At the PBEsol on r2SCAN+rVV10 geometries level, (001)-oriented polar orthorhombic Hf0.5Zr0.5O2 (space group Pca2_1) between short-circuited oxygen-terminated IrO2(100) electrodes (8 cation planes thick, ordered alloy, rutile IrO2 strained to fit the film, abrupt single-domain model, polarization counted from cubic fluorite, with 1/2 O added for each outermost cation at its top interface, polarized toward the top interface, reached by spontaneous reversal from the opposite polarity) (remark: not checked against measurements; the reference film became distorted at an interface; includes any change in the interface's reconstruction) shows an energy change from the stoichiometric interface (relative to O2 at 0 K, uncorrected, with the stoichiometric capacitor polarized the opposite way) of -0.34 eV per O added.